Computed values

1. ordered Ta0.25Nb0.75N (space group Cmmm): PBE mean density of states in a window of roughly ±0.2 eV centred on E_F 0.465 states/eV per atom
2. B8N7P (space group Pm), +1.6% uniaxial deformation along [010], cell otherwise fixed: PET-MAD-S 1.6 (machine-learned potential) energy relative to the unstrained structure 3.675 meV per atom, uniaxial tensile stress (negative in compression) 10.92 GPa
3. BiScO3 (space group Pm-3m): MACE-MPA-0 (machine-learned potential) enthalpy of formation -2.19 eV/atom
4. ordered Ge0.5Si0.5O2 (space group Cmmm), -1% isotropic strain within the (001) plane: PBEsol cell parameter a 6.001 angstrom, b-axis length 6.067 angstrom, lattice constant c 2.802 angstrom, ρ 5.362 g cm⁻³, avg. NN distance r_NN 1.799 angstrom, shortest Si–X distance (X in the first shell) 1.778 angstrom
5. Sb2InP3 (space group P-6m2): MACE-MPA-0 (machine-learned potential) (remark: without LO-TO splitting) maximum zone-center phonon frequency (no LO-TO splitting) 222 cm-1
6. ZrAg (space group P4/nmm), lattice parameters set to TiAg values: r2SCAN (remark: without LO-TO splitting) maximum zone-center phonon frequency (no LO-TO splitting) 259 cm-1
7. KLaTiNbO6 (space group F-43m): PBE mean density of states in a window of roughly ±0.2 eV centred on E_F 0.215 states/eV per atom
8. WMoCuAl5 (space group P4/mmm), +0.8% isotropic strain within the (001) plane: LDA (remark: doubtful) mean density of states in a window of roughly ±0.2 eV centred on E_F 0.122 states/eV per atom